r²SCAN+SOC predicts that a neutral missing Ag atom (v_Ag) (site 2 of 3) in CuAg3 (P4/nmm) (32-atom cell) has a DOS near E_F (about ±0.4 eV) of 0.279 states/eV per atom.

r²SCAN predicts that a N-for-O substitution (N_O) (2-fold site) in glaserite-type Ru2NaRb3O8 (1 in 24) (remark: doubtful) has a calculated largest gap near E_F of 0.613 eV.

DFT-LDA gives YZrCo2 (P4/mmm) (remark: doubtful) a mean Fermi velocity ⟨v_F⟩ of 2.769 10⁵ m/s.

PET-OMat-S (machine-learned potential) predicts that a Ni-for-Ir substitution (Ni_Ir) in Co6IrTi (P4/mmm) (1 in 4) has a ΔE_sub of 0.00 eV.

HSE gives neutral Al on the Ti site (Al_Ti) in D019 Al3Ti (48-atom cell, Ti-rich) (remark: doubtful: it includes the strain energy of another functional's geometry) a defect formation energy of 2.07 eV.

HSE gives Ir4Mn(001) surface (I4/m) (7.6 Å film) (remark: not the ground state) a calculated electronic band gap of 0.00 eV.

HSEsol gives GaZnNi2Sc4(10-10) surface (R-3m) (6.6 Å film) (remark: doubtful: it includes the strain energy of another functional's geometry) a surface formation energy of 1.60 J/m^2.

GGA-PBEsol gives PdPt4Co(110) surface (P4/mmm) (3.8 Å film) a DOS near E_F (about ±0.2 eV) of 1.661 states/eV per atom, a spin polarisation in the vicinity of the Fermi level of -13.15 % and a maximum atom-resolved spin moment of 2.127 μB.

GGA-PBEsol gives Zn4MoTi5(110) surface (P4/mmm) (8.9 Å film) a DOS near E_F (about ±0.2 eV) of 1.166 states/eV per atom.

r²SCAN predicts that MoNa4N2O2 (P-1) has a formation energy from the elements of -1.30 eV per atom.

GGA-PBEsol gives Co2ZrP2(100) surface (I4/mmm) (5.5 Å film) a DOS near E_F (about ±0.2 eV) of 0.785 states/eV per atom and a maximum atom-resolved spin moment of 0.000 μB.

SCAN+rVV10 gives Sc substituting for Mg in chalcopyrite MgSiAs2 (I-42d) (1 in 16) (remark: doubtful: it includes the strain energy of another functional's geometry) a ΔE_sub of 0.41 eV.

GGA-PBEsol predicts that Mo2Nb2TaSi10 (Fmmm) has a formation energy from the elements of -0.56 eV per atom.

PET-OMat-S (machine-learned potential) predicts that Sc4Rh2CoPd (R-3m) has a formation energy from the elements of -0.80 eV per atom.

HSE predicts that Sb substituting for Pt in CaPtF6 (R-3) (1 in 4) has a calculated largest gap near E_F of 2.570 eV, a calculated HOMO-LUMO gap of 1.463 eV, a total magnetic moment per cell of 1 μB and a maximum atom-resolved spin moment of 0.420 μB.

GGA-PBEsol predicts that Mg5SSe4 (I-4) has a bulk elastic modulus of 50 GPa.